{"compound": "MgGeBi2", "space_group": "I-42d", "method": "N12", "mean atomic volume [A^3/atom]": 34.5}
{"compound": "SrAg2GeCl6", "space_group": "R3, rhombohedral", "method": "DFT (PBEsol)", "total (electronic + ionic) dielectric constant": 14.6}
{"compound": "Li2Ga2Se3S", "space_group": "C2", "method": "HISS+SOC", "bulk modulus [GPa]": 44}
{"compound": "HgSr2I4", "space_group": "R-3m, rhombohedral", "system": "lattice fixed to that of Ca2HgI4", "method": "DFT-LDA", "lowest q = 0 optical phonon frequency ν_opt (minus sign if imaginary) [1/cm]": 27.93}
{"compound": "ordered TiMoSe2.5Te1.5", "space_group": "P3m1, trigonal", "method": "optB88-vdW", "computed band gap Eg [eV]": 0.00}
{"compound": "TaLuO4", "space_group": "I41/a, tetragonal", "method": "N12", "harmonic mean of the directional hole effective masses [m₀]": 2.085}
{"compound": "HgPb3S2Se2", "space_group": "R3m, rhombohedral", "method": "LDA+SOC", "computed band gap Eg [eV]": 0.42}
{"compound": "ordered Ba0.25Sr0.75NiSi", "space_group": "I4mm, tetragonal", "system": "P = 1 GPa", "method": "r²SCAN+SOC", "mean atomic volume [A^3/atom]": 23.6}